Calculated properties

crystal & system & functional & remark & result \\
\hline
clean rutile SnO$_2$(110) slab & ordered monolayer of the carboxylic acid C13H10O2 (R-COOH → RCOO* + H*, R = biphenyl-4-yl, H* on a surface anion), 4.66 molecules per nm², 2 per cell & rev-vdW-DF2 & sensitive to the slab's thickness; not every molecule is bonded to the surface; protons moved, so the layer isn't quite the equation's product & mean number of bonds to the surface 1 per molecule; mean bond length from the molecule's O to the surface's Sn 2.16 Å \\
clean rutile TiO$_2$(110) slab & ordered monolayer of the thiol C12H10S (R-SH → RS* + H*, R = biphenyl-4-yl, H* on a surface anion), 5.23 molecules per nm², 2 per cell & rev-vdW-DF2 & sensitive to the slab's thickness; not every molecule is bonded to the surface; protons moved, so the layer isn't quite the equation's product & mean number of bonds to the surface 0.5 per molecule; bond length from the molecule's S to the surface's Ti 2.49 Å \\
clean Al(111) & ordered monolayer of the sulfonic acid C6H6O3S (R-SO3H → RSO3* + ½ H2, R = phenyl), 4.84 molecules per nm², 2 per cell & rev-vdW-DF2 & - & mean number of bonds to the surface 2 per molecule; mean bond length from the molecule's O to the surface's Al 1.98 Å \\
pristine α-Al$_2$O$_3$(0001) & ordered monolayer of the carboxylic acid C7HF5O2 (R-COOH → RCOO* + H*, R = pentafluorophenyl, H* on a surface anion), 3.41 molecules per nm², 2 per cell & rev-vdW-DF2 & - & mean number of bonds to the surface 1.5 per molecule; mean bond length from the molecule's O to the surface's Al 1.86 Å \\
bare Ta(110) & ordered monolayer of the sulfonic acid C6H6O3S (R-SO3H → RSO3* + ½ H2, R = phenyl), 4.35 molecules per nm², 2 per cell & rev-vdW-DF2 & - & mean number of bonds to the surface 3 per molecule; mean bond length from the molecule's O to the surface's Ta 2.25 Å \\